Formula; Space group; Case; Theory; Result
Ge3S2Se4; P-3m1; -; DFT (LDA); "density of states within about 0.2 eV of the Fermi level 0.236 states/eV per atom; shear modulus (Hill average) 20.91 GPa; Young's modulus (Hill average) 53.84 GPa; elastic constant C11 129.9 GPa; elastic constant C12 52.88 GPa; elastic constant C13 20.72 GPa"
Li2LuO6I; R-3; under an applied pressure of 8 GPa; LMBJ; calculated smallest direct gap 5.146 eV
Ga2Si2O7; C2/m; -; DD-r²SCANH; calculated smallest direct gap 7.528 eV
Ba2TlSbO6; I4/m; -; mBEEF; volume 15.1 Å³/atom